HSE06-D3(BJ)//r2SCAN+rVV10 with a ωB97M-V cluster correction gives the etch step (*Si)2(*SiI)SiI + H2O(g) + H2O(g) → (*Si)2(*SiI)Si(OH) + HI(g) + H2O(g) (H2O replacing I, with a second H2O as the proton's relay) on (100) silicon with a 2×1 dimer reconstruction and every dimer atom singly I-terminated (1.18 nm² supercell) (remark: not checked against measurements; includes the strain of a crowded layer) a total adsorption energy of the two co-adsorbed reactants (negative for exothermic adsorption) of -0.56 eV and an energy of the separated products relative to the separated reactants of 0.10 eV.
HSE06-D3(BJ)//r2SCAN+rVV10 predicts that the etch step (*Ge)(*GeH)(*Si)Si(OH) + HF(g) + HF(g) → (*Ge)(*GeH)(*Si)SiF + HF(g) + H2O(g) (HF replacing OH, with a second HF as the proton's relay) on Si0.5Ge0.5(100), with OH on each dimer's Si and H on its Ge, on alternate sides of the row (at a site where one Si atom starts bonded to O at 1.66, Si at 2.37, Ge at 2.39, Ge at 2.46 Å, 1.22 nm² cell) (remark: not checked against measurements; one random arrangement of the alloy) has a total adsorption energy of both molecules before reaction, negative if bound of -1.05 eV, a net reaction energy including product desorption, relative to the separated reactants of -0.36 eV, a reaction energy from the separated reactants to the adsorbed products, before desorption of -1.13 eV and a total desorption energy of both volatile products of 0.77 eV.
HSE06-D3(BJ)//r2SCAN+rVV10 with a ωB97M-V cluster correction gives the etch step (*O)SiF3 + HF(g) + H2O(g) → *OH + H2O(g) + SiF4(g) (HF breaking the last Si-O back bond, with H2O as the proton's relay; once the site has reacted with 2 HF) on amorphous SiO<sub>2</sub> surface with 1.4 free OH/nm² (reacting Si initially has nearest neighbors F at 1.56, 1.57 and 1.58 Å and O at 1.59 Å and loses its bond to the one at 1.59 Å, 1.45 nm² cell) (remark: not checked against measurements; one patch of a glass that a learned potential made; one site of one small amorphous model; the surface is metastable, as it has a lower form) a total adsorption energy of the two co-adsorbed reactants (negative for exothermic adsorption) of -2.01 eV.
ωB97M-V//r2SCAN+rVV10 with a CCSD(T) cluster correction predicts that the etch step (*N)2(*NH)Si(NH2) + HF(g) + H2O(g) → (*N)2SiF(NH2)···*NH2 + H2O(g) (HF adding across the Si-N back bond (to *NH), with H2O as the proton's relay) on β-Si3N4(0001) with 6.0 NH2 and 6.0 NH per nm² (1.50 nm² cell) (remark: not checked against measurements) has a total adsorption energy of both molecules before reaction, negative if bound of -1.28 eV, a net reaction energy including product desorption, relative to the separated reactants of 0.77 eV and a reaction energy from the separated reactants to the adsorbed products, before desorption of 0.11 eV.